DFT results

Crystal; Symmetry; System; Functional; Remark; Result
CsKAcBiTe4; No. 10; -; PBEsol; doubtful; average electron effective mass 0.23 m_0
FePdAl2; No. 123; aluminum-site silicon, 1 in 16; MS-B86bl; doubtful: it includes the strain energy of another functional's geometry; energy of substitution 0.24 eV
MgBeSn2P4; No. 82; -; SevenNet-0 (machine-learned potential); -; formation enthalpy -0.26 eV per atom
Mn2FeCo (11-20) surface; No. 160; 6.1 Å film; r2SCAN; -; total magnetic moment per atom 3.14 Bohr magnetons per atom
Sb3AsS6; -; sulfur-site selenium (site 4 of 6) in a sheet, 1 in 18; HISS; doubtful: it relaxed to a cell whose proportions differ from the given one's by over 8%; electron affinity (EA) 4.02 eV
Be4Sn4P6BiSb; No. 1; -; optB86b-vdW; doubtful: it includes the strain energy of another functional's geometry; formation enthalpy -0.13 eV per atom
BaPd2Au (11-20) surface; No. 166; 9.2 Å film; SCAN+rVV10; -; electron work function 3.69 eV
Pd4Au; No. 71; -; r2SCAN; -; average DOS within approximately ±0.2 eV of the Fermi level 1.721 states/eV per atom
TaMoSe3Te; No. 8; freestanding sheet, 2 layers; HSE06+D3(BJ); doubtful; calculated minimum vertical band gap 0.339 eV
NaLuSe2; R-3m; (11-20) surface, 6.0 Å film; sX-LDA; -; calculated minimum vertical band gap 1.859 eV
Fe6Co (110) surface; No. 139; 7.9 Å film; r2SCAN; -; electron work function 4.92 eV
Li3VS3Se; No. 160; -; LDA; doubtful; hole effective mass m_h* harmonically averaged over directions 1.666 m_0
W3CrB4 (100) surface; No. 44; 6.1 Å film; HSE06; doubtful: it includes the strain energy of another functional's geometry; surface energy 3.98 J m-2
NaCu4S4 (11-20) surface; No. 164; 7.5 Å film; PBEsol; -; electron work function 4.85 eV
Zr2Ti2Te3Se4S; No. 6; -; HSE06+D3(BJ); -; calculated band gap 0.00 eV
Ti3Sn; No. 223; neutral titanium monovacancy, 32-atom cell; r2SCAN; -; average DOS within approximately ±0.4 eV of the Fermi level 1.366 states/eV per atom
V6AlSn; Pm-3; -; PBEsol+SOC; -; total magnetic moment per atom 0.15 Bohr magnetons per atom
Nb3Si2; No. 127; -; r2SCAN; -; "unit cell dimension a 6.728 angstrom; c-axis length 3.509 angstrom; D_calc 7.002 g cm⁻³; avg. NN distance r_NN 2.537 angstrom; shortest interatomic distance 2.422 angstrom"
BaPt4B4; No. 87; boron-site gallium, 1 in 12; r2SCAN; -; energy of substitution 0.06 eV
La3Au2Si4 (110) surface; No. 12; 7.9 Å film; LDA; -; average DOS within approximately ±0.2 eV of the Fermi level 0.432 states/eV per atom
TiP4; No. 65; -; HSE06; -; elastic Debye temperature θ_D 591.5 K
Sc3SiSe2; No. 15; -; PET-OMat-S (machine-learned potential); -; lowest optical phonon frequency at Γ (imaginary shown as negative) 105.2 cm-1
Zr2TiN2 (010) surface; No. 12; 6.9 Å film; PET-OMAD-S (machine-learned potential); -; surface energy 1.61 J m-2
Au5In; R32; -; TM; doubtful; average DOS within approximately ±0.4 eV of the Fermi level 0.324 states/eV per atom
Y4PSe2S; P2/m; Cl substituting for S, 1 in 4; r2SCAN+SOC; doubtful: it includes the strain energy of another functional's geometry; energy of substitution 1.82 eV
β1-Ni3Si; -; -; AM05; -; average DOS within approximately ±0.4 eV of the Fermi level 0.631 states/eV per atom
CdAlCl4; No. 2; freestanding sheet, 2 layers; mBEEF; -; electron affinity (EA) 3.47 eV
Hf2ZrNbN4; No. 187; zirconium-site lead, 1 in 4; r2SCAN+SOC; -; average DOS within approximately ±0.4 eV of the Fermi level 0.331 states/eV per atom
BaPbAl4S8; No. 89; -; PET-MAD-S 1.6 (machine-learned potential); -; formation enthalpy -1.45 eV per atom
TiTaC2; No. 166; tantalum-site manganese (site 1 of 2), 25% Mn; PBEsol; -; "unit cell dimension a 3.077 angstrom; c-axis length 59.13 angstrom; average bond length at the dopant site (6 nearest neighbors) 2.068 angstrom; relative change in mean atomic volume -3.379 %"
Cs2TcF6; P-3m1; (11-20) surface, 12.4 Å film; PBEsol; -; surface energy 0.26 J m-2
SnGe13; No. 160; neutral germanium monovacancy (site 13 of 13), 42-atom cell; LDA; -; "net magnetic moment of the simulation cell (spin only) 0.000 μB; maximum local spin moment 0.000 μB"